DFT results

When strontium copper zinc silicide (Sr2CuZn4Si3) (P-4m2, no. 115) is calculated with r2SCAN, the mass per unit volume is 5.19 g/cm3.

When yttrium indium germanide (Y2In3Ge) (Pmm2, no. 25) is calculated with r2SCAN, the mass per unit volume is 6.67 g/cm3.